When the point defect V_{Cs}⁰ in B1 CsI (32-atom cell, Cs-rich) is calculated with DFT (PBEsol), the formation energy is 4.45 eV. We ran DFT (LDA) on the point defect Co_{Zr}⁰ in cubic ZrCo₂ (Fd3̄m, No. 227) (24-atom cell, Zr-rich) (remark: doubtful: it includes the strain energy of another functional's geometry) and found that its formation energy is 2.18 eV. When the point defect V_{Al}⁰ (site 2 of 2) in orthorhombic ordered Ga₀.₂₅Al₀.₇₅N (C222, No. 21) (under -2.4% of biaxial strain in the (110) plane ({100} on the underlying cubic axes), 32-atom cell, from the pure elements) is calculated with DFT (LDA) (remark: doubtful: it includes the strain energy of another functional's geometry), the formation energy is 8.93 eV. We ran DFT (LDA) on the point defect Fᵢ⁰ in cubic ScN (32-atom cell, N-rich) (remark: doubtful: it includes the strain energy of another functional's geometry) and found that its formation energy is -0.01 eV. We ran DFT (PBEsol) on the point defect V_{Cs}⁰ (site 1 of 2) in rhombohedral Cs₄HfZrI₁₂ (R3̄m, No. 166) (36-atom cell, from the pure elements) and found that its formation energy is 4.14 eV. We ran SevenNet-0 (machine-learned potential) on the point defect Nᵢ⁰ in monoclinic HfZr₃Ti₂N₆ (Cm, No. 8) (36-atom cell, from the pure elements) and found that its formation energy is 1.69 eV. When the point defect V_{O}⁰ (site 2 of 3) in triclinic Na₄SnO₃ (P1, No. 1) (32-atom cell, from the pure elements) is calculated with DFT (LDA), the formation energy is 4.74 eV. We ran PET-MAD-S 1.6 (machine-learned potential) on the point defect Li_{Ge}⁰ in orthorhombic LiB₄Ge (Pmmm, No. 47) (24-atom cell, from the pure elements) and found that its formation energy is -2.09 eV. We ran DFT (PBE) on the point defect V_{O}⁰ (next to 1 Ge and 1 Si) in tetragonal ordered Ge₀.₂₅Si₀.₇₅O₂ (P4̄, No. 81) (24-atom cell, from the pure elements) (remark: doubtful: it includes the strain energy of another functional's geometry) and found that its formation energy is 3.45 eV. When a neutral Zn-on-In antisite in ScZnInO4 (R3m) (28-atom cell, from the pure elements) is calculated with DFT (PBEsol), the formation energy is 2.76 eV. When the point defect V_{N}⁰ (4-fold site) in hexagonal BiTaN₂S (P6̄m2, No. 187) (30-atom cell, from the pure elements) is calculated with DFT (r2SCAN), the formation energy is 0.36 eV. We ran PBE+D3(BJ) on the point defect V_{O}⁰ in orthorhombic AgAuO (Cmme, No. 67) (24-atom cell, from the pure elements) (remark: doubtful: it includes the strain energy of another functional's geometry) and found that its formation energy is 0.24 eV.